First-principles data

We ran HISS on a Si dangling bond (backed by three Si, a centre of the Pb family) with added F near the interface of SiO2 on Si(110) (0.9 Å into the Si from interface 2) (remark: one site in one model; shallow levels aren't counted; a lower structure may be missing) and found that its stable charge state throughout the Si band gap is 0.00 e.